First-principles data

We ran GFN1-xTB (tight binding) on rhombohedral TiSi6C7 [R3m, #160] (+0.75% equibiaxial strain in (0001)) and found that its directional harmonic mean hole mass ⟨1/mh*⟩⁻¹ is 1.414 m₀.
We ran DFT-LDA on Cd3SeTe2 [Imm2] (+2.4% shear strain between [010] and [100]) and found that its directional harmonic mean hole mass ⟨1/mh*⟩⁻¹ is 0.130 m₀, its energy relative to the unstrained structure is 0.473 meV atom⁻¹ and its τ is 0.202 GPa.
We ran GLLB-SC on tetragonal CaPbTi2O6 [P4mm, #99] (remark: doubtful) and found that its directional harmonic mean hole mass ⟨1/mh*⟩⁻¹ is 0.934 m₀.
We ran PBE+D4 on tetragonal Ga2AlSbAs2 [I-4m2, #119] and found that its directional harmonic mean hole mass ⟨1/mh*⟩⁻¹ is 0.076 m₀.